Calculated properties

formula & case & theory & remark & ¹¹⁵In isotropic hyperfine constant [MHz] & ¹¹⁵In anisotropic HF coupling A_aniso (A∥ = A_iso + 2A_aniso) [MHz] \\
\hline
bixbyite indium sesquioxide & Mo substituting for In, charge +2, spin 1/2, on the In site with 6 O at a mean 2.19 Å, about C2 symmetry, nucleus: In with 6 O at 2.10 to 2.30 Å, 3.87 Å from the atom with the most spin, mean of 2 alike & DD-PBE0 on HSE06 geometries & the isotropic part lacks core polarization & 20.1 & 0.83 \\